Calculated properties

When Y4Co3Ga (space group Pmm2) is calculated with DFT-r2SCAN (remark: doubtful), the atomic volume is 21.6 Å^3/atom.
When vacancy-ordered double perovskite rubidium hafnium chloride is calculated with DFT-PBEsol, the atomic volume is 28.6 Å^3/atom.
We ran DFT-PBEsol on Ag21AlSn2 (space group Immm) and found that its atomic volume is 17.0 Å^3/atom.
We ran MS-PBEl on Ag3Pd3InSb (space group Imm2) and found that its atomic volume is 17.4 Å^3/atom.
When CaMg2CdTeSe3 (space group Immm) is calculated with DFT-PBEsol, the atomic volume is 23.8 Å^3/atom.
When BaZn2Bi2 (space group I4/mmm) is calculated with DFT-r2SCAN, the atomic volume is 28.4 Å^3/atom.
We ran Stillinger-Weber (force field) on Hg2Zn3Se2Te3 (space group R3m) and found that its atomic volume is 28.3 Å^3/atom.
When BaSrMgHgN (space group Pmmm) is calculated with PET-OMat-S (machine-learned potential), the atomic volume is 27.1 Å^3/atom.